First-principles data

Q: What does PBEsol+DMFT give for WCr2BiO8 in Cmmm?
A: The maximum PM-phase persistent d-shell moment is 2.783 Bohr magnetons and the max. instantaneous d moment is 2.984 Bohr magnetons.